We ran DFT (r2SCAN) on Al2 Ga1 Ti5 [I4/mmm, #139] and found that its elastic constant C<sub>11</sub> is 176 GPa, its elastic constant C<sub>12</sub> is 88.3 GPa, its elastic constant C<sub>13</sub> is 101 GPa, its elastic constant C<sub>33</sub> is 154 GPa, its elastic constant C<sub>44</sub> is 105 GPa and its elastic constant C<sub>66</sub> is 91.8 GPa. Experiment gives Ga2Te3 (F-43m) a cohesive energy of 3.04 eV per atom (heats of formation) and a formation enthalpy of -199 kJ/mol (298 K, calorimetry). Experiment gives Ga2Te3 (zinc blende, F-43m) a density of 5.57 g/cm³. When Ga<sub>2</sub>Te<sub>3</sub> (gallium(III) telluride) [P2<sub>1</sub>/c, #14] is calculated with r²SCAN+rVV10, the E<sub>hull</sub> is 17 meV/atom, the E<sub>coh</sub> is 3.08 eV/atom, the mass density is 5.30 g/cc and the ΔH<sub>f</sub> (incl. SOC) is -0.358 eV/atom. We ran r²SCAN+U+rVV10 on Br6 Mn1 Tl1 V1 [C2, #5] and found that its first-neighbor distance r(V–Br) is 2.54 Å, its first-neighbor distance r(Mn–Br) is 2.67 Å and its first-neighbor distance r(Tl–Br) is 3.23 Å. When G-phase Ti<sub>6</sub>Co<sub>16</sub>Si<sub>7</sub> is calculated with DFT (r2SCAN), the EFG tensor eigenvalue V<sub>zz</sub> for Ti is 2.04 ×10²¹ V/m², the EFG asymmetry parameter η at the Ti site is 0.00, the magnitude of C<sub>Q</sub>(Ti) is 12.2 MHz and the Ti NQR frequency ν<sub>NQR</sub> (highest line) is 2.61 MHz.